Calculated properties

gaseous butanal, C atom (bonded to H, O and C), single molecule in vacuum by CCSD(T) with a fixed core hole on r²SCAN+rVV10 geometries → core-level C 1s binding-energy shift (relative to C bonded to 4 H in gaseous CH4) 2.93 eV
amorphous InGaZnO4 with a surface OH density of 6.9 nm⁻², reaction OH* + H2O2 → OOH* + H2O (surface group's replacement), A_cell = 1.16 nm² by r²SCAN+rVV10 (remark: one patch of a glass that a learned potential made) → highest occupied level of the slab (after the step, with any gaseous product gone, relative to vacuum) -5.55 eV, lowest unoccupied level of the slab (after the step, with any gaseous product gone, relative to vacuum) -3.72 eV, change in the cell's outward dipole (after the step, with any gaseous product gone, from the surface before the step) 0.19 e Å
the reaction HF* → F* + H* on Ru/Si-terminated CsCl-type RuSi(110) precovered with 14.4 F per nm², 0.97 nm² cell by rev-vdW-DF2 (remark: this method missed its lab check on clean surfaces' barriers; the surface itself rearranges; the layer rearranges into a lower form than its reference; an adsorbed state may be short-lived; the layer has a lower arrangement that the search missed; counts from the reactant's rearranged layer; the search may have missed a lower arrangement of the layer; may include a further rebuilding of the surface; the layer is metastable) → activation barrier from the adsorbed reactant 1.50 eV
t-HfO2 (101) slab in vacuum (P42/nmc, 6 cation layers), orientation given for a 3.6 × 3.6 × 5.2 Å bulk cell, uncapped, samarium doping in the outermost cation plane, 2 Sm in place of Hf with 1 oxygen vacancy per 45 Å² cell by r²SCAN+rVV10 (remark: not checked against measurements; the doped film is only metastable) → mean change on doping in the bond vectors of cation layer 1 (counted from the face near the dopants) 0.42 Å, mean change on doping in the bond vectors of cation layer 2 (counted from the face near the dopants) 0.43 Å, mean change on doping in the bond vectors of cation layer 3 (counted from the face near the dopants) 0.11 Å, mean change on doping in the bond vectors of cation layer 4 (counted from the face near the dopants) 0.04 Å, mean change on doping in the bond vectors of cation layer 5 (counted from the face near the dopants) 0.01 Å, mean change on doping in the bond vectors of cation layer 6 (counted from the face near the dopants) 0.01 Å